At the r²SCAN level, SnHf2N in R3m, No. 160 shows a formation energy from the elements of -1.09 eV per atom.